DFT results

At the LDA level, Ruddlesden-Popper Sr4Zr3O10 ((001) film at 0% biaxial strain, space group P21/c, the ideal Ruddlesden-Popper cell's axes a ≤ b, single domain at 0 K and fixed strain) (remark: not checked against measurements; the Ruddlesden-Popper cell can't hold tilts that may lower it) shows a lowest principal static dielectric constant of 21.0, a second-largest eigenvalue of the total (electronic + ionic) dielectric tensor of 28.3 and a largest principal component of the total (electronic + ionic) static dielectric tensor of 32.8.

At the LDA level, perovskite BaZrO3 with 1 Cd for Ba in 8 formula units (stress-free, space group Pm, pseudocubic axes a ≤ b ≤ c, single domain at 0 K and fixed strain) (remark: the same calculation in r2SCAN+rVV10 missed its lab check; the cell is polar, so this may be a frozen ferroelectric's response) shows a lowest principal static dielectric constant of 34.3, a second-largest eigenvalue of the total (electronic + ionic) dielectric tensor of 39.1 and a largest principal component of the total (electronic + ionic) static dielectric tensor of 39.4.

At the LDA level, perovskite SrTiO3 with 1 Ca for Sr and 1 Hf for Ti in 8 formula units (one quasi-random cell, stress-free, space group P1, pseudocubic axes a ≤ b ≤ c, single domain at 0 K and fixed strain) (remark: the same calculation in r2SCAN+rVV10 missed its lab check; the perovskite cell's tilts and polarity may come from its cation order; a very soft mode makes the permittivity uncertain along one axis; functionals disagree over twofold along one direction; the cell is polar, so this may be a frozen ferroelectric's response; omits the quantum motion that keeps real SrTiO3 non-polar) shows a lowest principal static dielectric constant of 100, a second-largest eigenvalue of the total (electronic + ionic) dielectric tensor of 179 and a largest principal component of the total (electronic + ionic) static dielectric tensor of 750.

At the PBEsol level, rutile-structured TiO₂ with Ti-site co-substitution of 1 Er and 1 Ta per 16-f.u. supercell (T = 0 K, single domain, strain fixed at the zero-stress geometry, most favorable configuration found, SG Cm, ideal rutile cell axes, a ≤ b) (remark: the same calculation in r2SCAN+rVV10 missed its lab check; the rutile cell can't hold a distortion that may lower it; functionals disagree on how polar it is; undoped rutile TiO2 comes out much too soft) shows a lowest principal static dielectric constant of 202, a second-largest eigenvalue of the total (electronic + ionic) dielectric tensor of 222 and a largest principal component of the total (electronic + ionic) static dielectric tensor of 365.

At the LDA level, BaTiO₃ (perovskite, 8 f.u.) with 1 Mg-for-Ti and 2 Nb-for-Ti substitutions (most stable arrangement identified, unstressed, Cm (No. 8), pseudo-cubic frame a ≤ b ≤ c, mechanically clamped monodomain at 0 K) (remark: the same calculation in r2SCAN+rVV10 missed its lab check; the cell is polar, so this may be a frozen ferroelectric's response) shows a lowest principal static dielectric constant of 71.0, a second-largest eigenvalue of the total (electronic + ionic) dielectric tensor of 91.6 and a largest principal component of the total (electronic + ionic) static dielectric tensor of 103.

According to LDA, the Ruddlesden–Popper (RP) compound Sr₅Sn₄O₁₃ (zero stress, Cmc2_1, axes of the ideal Ruddlesden-Popper cell with a ≤ b, single-domain, 0 K, clamped strain) (remark: not checked against measurements) has a lowest principal static dielectric constant of 14.2, a second-largest eigenvalue of the total (electronic + ionic) dielectric tensor of 14.7 and a largest principal component of the total (electronic + ionic) static dielectric tensor of 17.7.